First-principles data

LAK predicts that a neutral Al vacancy (next to 8 Al, 3 Ti and 1 W) in TiWAl6 in C2/m (24-atom cell) has a density of states within about 0.4 eV of the Fermi level of 0.354 states/eV per atom.
MS-PBEl predicts that VPd12Ag3 in #123 has a density of states within about 0.4 eV of the Fermi level of 0.939 states/eV per atom.